Calculated properties

* (2×1)-reconstructed Si(100) surface with each dimer capped by one NH₂ and one H and all NH₂ on the same side of the row, band of the rock of NH2 bonded to Si (4 modes per cell), simulation cell of 1.2 nm²: PBEsol intensity-weighted centroid of the harmonic frequencies 837 cm^-1
* α-quartz SiO2 in P3221, Sn on Si's site next to interstitial O, charge +2, C1 symmetry, local vibrational mode: the only one, mainly a stretch of O-O: HSE06 at r2SCAN's lattice (remark: its lab check passed, but had no case like this) harmonic vibrational wavenumber 1642 cm^-1